Calculated properties

crystal; space group; theory; result
Sr2AgSi; P21/m; DFT-r2SCAN; "imaginary part of the dielectric constant due to interband transitions at 3 eV 8.9; imaginary part of the dielectric constant due to interband transitions at 5 eV 4.5"
MgNbTi; P4/nmm, no. 129; DFT-r2SCAN; "imaginary part of the dielectric constant due to interband transitions at 0.5 eV 52; imaginary part of the dielectric constant due to interband transitions at 0.75 eV 78; imaginary part of the dielectric constant due to interband transitions at 1 eV 57; imaginary part of the dielectric constant due to interband transitions at 1.25 eV 40; imaginary part of the dielectric constant due to interband transitions at 1.5 eV 37; imaginary part of the dielectric constant due to interband transitions at 2 eV 19"
Sc3Ru5Si2; P4/mbm; DFT-r2SCAN; "imaginary part of the dielectric constant due to interband transitions at 3 eV 18; imaginary part of the dielectric constant due to interband transitions at 5 eV 12"
Ca3Ge3Ni; C2/m, no. 12; DFT-r2SCAN; "imaginary part of the dielectric constant due to interband transitions at 0.5 eV 16; imaginary part of the dielectric constant due to interband transitions at 0.75 eV 14; imaginary part of the dielectric constant due to interband transitions at 1 eV 13; imaginary part of the dielectric constant due to interband transitions at 1.25 eV 13; imaginary part of the dielectric constant due to interband transitions at 1.5 eV 11; imaginary part of the dielectric constant due to interband transitions at 2 eV 15"
Ho6Zn23; Fm-3m, no. 225; DFT-r2SCAN; "imaginary part of the dielectric constant due to interband transitions at 3 eV 18; imaginary part of the dielectric constant due to interband transitions at 5 eV 5.8"
Al3Ca; R-3m, no. 166; DFT-r2SCAN; "imaginary part of the dielectric constant due to interband transitions at 0.5 eV 118; imaginary part of the dielectric constant due to interband transitions at 0.75 eV 92; imaginary part of the dielectric constant due to interband transitions at 1 eV 53; imaginary part of the dielectric constant due to interband transitions at 1.25 eV 43; imaginary part of the dielectric constant due to interband transitions at 1.5 eV 32; imaginary part of the dielectric constant due to interband transitions at 2 eV 24"
Fe2GeSiY; I4mm, no. 107; DFT-r2SCAN; "imaginary part of the dielectric constant due to interband transitions at 0.5 eV 37; imaginary part of the dielectric constant due to interband transitions at 0.75 eV 32; imaginary part of the dielectric constant due to interband transitions at 1 eV 27; imaginary part of the dielectric constant due to interband transitions at 1.25 eV 23; imaginary part of the dielectric constant due to interband transitions at 1.5 eV 21; imaginary part of the dielectric constant due to interband transitions at 2 eV 16"
Au2PdPt4; Cmmm, no. 65; DFT-r2SCAN; "imaginary part of the dielectric constant due to interband transitions at 0.5 eV 134; imaginary part of the dielectric constant due to interband transitions at 0.75 eV 85; imaginary part of the dielectric constant due to interband transitions at 1 eV 55; imaginary part of the dielectric constant due to interband transitions at 1.25 eV 36; imaginary part of the dielectric constant due to interband transitions at 1.5 eV 29; imaginary part of the dielectric constant due to interband transitions at 2 eV 19"
B7NiTa3; Cmcm, no. 63; DFT-r2SCAN; "imaginary part of the dielectric constant due to interband transitions at 3 eV 14; imaginary part of the dielectric constant due to interband transitions at 5 eV 9.9"
GaMnPdZn; F-43m, no. 216; DFT-r2SCAN; "imaginary part of the dielectric constant due to interband transitions at 0.5 eV 18; imaginary part of the dielectric constant due to interband transitions at 0.75 eV 10; imaginary part of the dielectric constant due to interband transitions at 1 eV 8.1; imaginary part of the dielectric constant due to interband transitions at 1.25 eV 7.7; imaginary part of the dielectric constant due to interband transitions at 1.5 eV 8.7; imaginary part of the dielectric constant due to interband transitions at 2 eV 8.7"
NiZn4Zr; Pmma, no. 51; DFT-r2SCAN; "imaginary part of the dielectric constant due to interband transitions at 3 eV 14; imaginary part of the dielectric constant due to interband transitions at 5 eV 9.1"
Al2Cu4MnTi; P4/mmm, no. 123; DFT-r2SCAN; "imaginary part of the dielectric constant due to interband transitions at 0.5 eV 36; imaginary part of the dielectric constant due to interband transitions at 0.75 eV 25; imaginary part of the dielectric constant due to interband transitions at 1 eV 23; imaginary part of the dielectric constant due to interband transitions at 1.25 eV 25; imaginary part of the dielectric constant due to interband transitions at 1.5 eV 22; imaginary part of the dielectric constant due to interband transitions at 2 eV 16"
CaGa2Ge2Sr2; Immm, no. 71; DFT-r2SCAN; "imaginary part of the dielectric constant due to interband transitions at 0.5 eV 2.8; imaginary part of the dielectric constant due to interband transitions at 0.75 eV 4.3; imaginary part of the dielectric constant due to interband transitions at 1 eV 8.6; imaginary part of the dielectric constant due to interband transitions at 1.25 eV 12; imaginary part of the dielectric constant due to interband transitions at 1.5 eV 11; imaginary part of the dielectric constant due to interband transitions at 2 eV 13"
AgZn14Al; Amm2; DFT-r2SCAN; "imaginary part of the dielectric constant due to interband transitions at 0.5 eV 59; imaginary part of the dielectric constant due to interband transitions at 0.75 eV 18; imaginary part of the dielectric constant due to interband transitions at 1 eV 19; imaginary part of the dielectric constant due to interband transitions at 1.25 eV 31; imaginary part of the dielectric constant due to interband transitions at 1.5 eV 56; imaginary part of the dielectric constant due to interband transitions at 2 eV 46"
Fe2Ge2Th; I4/mmm, no. 139; DFT-r2SCAN; "imaginary part of the dielectric constant due to interband transitions at 0.5 eV 51; imaginary part of the dielectric constant due to interband transitions at 0.75 eV 38; imaginary part of the dielectric constant due to interband transitions at 1 eV 32; imaginary part of the dielectric constant due to interband transitions at 1.25 eV 24; imaginary part of the dielectric constant due to interband transitions at 1.5 eV 22; imaginary part of the dielectric constant due to interband transitions at 2 eV 21"
Lu; R-3m, no. 166; DFT-r2SCAN; "imaginary part of the dielectric constant due to interband transitions at 0.5 eV 51; imaginary part of the dielectric constant due to interband transitions at 0.75 eV 32; imaginary part of the dielectric constant due to interband transitions at 1 eV 25; imaginary part of the dielectric constant due to interband transitions at 1.25 eV 21; imaginary part of the dielectric constant due to interband transitions at 1.5 eV 23; imaginary part of the dielectric constant due to interband transitions at 2 eV 18"
Mo5V5W2; C2/m, no. 12; DFT-r2SCAN; "imaginary part of the dielectric constant due to interband transitions at 3 eV 21; imaginary part of the dielectric constant due to interband transitions at 5 eV 17"
Ho5S7; C2/m, no. 12; DFT-r2SCAN; "imaginary part of the dielectric constant due to interband transitions at 0.5 eV 1.3; imaginary part of the dielectric constant due to interband transitions at 0.75 eV 3.7; imaginary part of the dielectric constant due to interband transitions at 1 eV 4.4; imaginary part of the dielectric constant due to interband transitions at 1.25 eV 3.4; imaginary part of the dielectric constant due to interband transitions at 1.5 eV 2.8; imaginary part of the dielectric constant due to interband transitions at 2 eV 1.2"
La8As3SeS4; R-3m; r²SCAN+rVV10; "imaginary part of the dielectric constant due to interband transitions at 3 eV 4.9; imaginary part of the dielectric constant due to interband transitions at 5 eV 5.8"
Al4Ta2Y; I4/mmm, no. 139; DFT-r2SCAN; "imaginary part of the dielectric constant due to interband transitions at 0.5 eV 24; imaginary part of the dielectric constant due to interband transitions at 0.75 eV 32; imaginary part of the dielectric constant due to interband transitions at 1 eV 35; imaginary part of the dielectric constant due to interband transitions at 1.25 eV 25; imaginary part of the dielectric constant due to interband transitions at 1.5 eV 20; imaginary part of the dielectric constant due to interband transitions at 2 eV 20"
AgAu6Zn6; P6/mmm; DFT-r2SCAN; "imaginary part of the dielectric constant due to interband transitions at 0.5 eV 93; imaginary part of the dielectric constant due to interband transitions at 0.75 eV 51; imaginary part of the dielectric constant due to interband transitions at 1 eV 47; imaginary part of the dielectric constant due to interband transitions at 1.25 eV 26; imaginary part of the dielectric constant due to interband transitions at 1.5 eV 26; imaginary part of the dielectric constant due to interband transitions at 2 eV 17"
Nd2Rh2In; P4/mbm; DFT-r2SCAN; "imaginary part of the dielectric constant due to interband transitions at 3 eV 16; imaginary part of the dielectric constant due to interband transitions at 5 eV 6.5"
ZrNi6In; P4/mmm; DFT-r2SCAN; "imaginary part of the dielectric constant due to interband transitions at 3 eV 15; imaginary part of the dielectric constant due to interband transitions at 5 eV 6.8"
Ge2NiRh; Pmn21, no. 31; DFT-r2SCAN; "imaginary part of the dielectric constant due to interband transitions at 3 eV 16; imaginary part of the dielectric constant due to interband transitions at 5 eV 13"